First-principles data

We ran ωB97M-V//ωB97X-D3(BJ) on H⁺ fragment ion production via e⁻ + SiH(SiH3)2 → Si(SiH3)2 + H⁺ + 2e⁻ in the gas phase (remark: not checked against measurements) and found that its thermochemical threshold energy at 0 K is 16.41 eV.
When the gas-phase DI channel e⁻ + SeOBr2 → 2e⁻ + SeBr2⁺ + O is calculated with CCSD(T)//ωB97X-D3(BJ) (remark: not checked against measurements), the thermochemical threshold energy at 0 K is 12.53 eV.
When the gas-phase dissociative electron attachment e⁻ + HfCl3(OMe) → HfCl3 + OCH3⁻ is calculated with B2GP-PLYP-D3(BJ)//ωB97X-D3(BJ) (remark: not checked against measurements), the thermochemical threshold energy at 0 K is 3.98 eV.
When the gas-phase dissociative ionization e⁻ + SiMe(OSiH3) → SiMe + SiH3O⁺ (rearranged) + 2 e⁻ is calculated with PBE0-D3(BJ)//ωB97X-D3(BJ) (remark: not checked against measurements), the thermochemical threshold energy at 0 K is 11.45 eV.